Calculated properties

Fe2CoPd8 in C2/m | MACE-MPA-0 (machine-learned potential) | average volume per atom: 14.6 Å³ per atom
(10$\bar{1}$0)-oriented MoHfAs surface in No. 189, slab thickness = 12.2 Å | HSE06 | vacuum work function: 3.83 eV
Ni$_3$Ca$_2$O$_8$ in No. 12 | HSE06 | unit-cell parameter a: 10.90 angstrom | length of lattice vector b: 5.703 angstrom | c-axis length: 4.854 angstrom | mass density: 4.480 g cm⁻³ | mean nearest-neighbor separation: 1.901 angstrom | ∠(a, c) of the conventional cell: 109.3 °
In$_2$MgSe$_4$ in No. 82, I$_{\mathrm{Se}}$ center, 1-in-20 replacement | PBEsol | calculated maximum gap around the Fermi energy: 1.165 eV | calculated occupied-unoccupied gap: 0.000 eV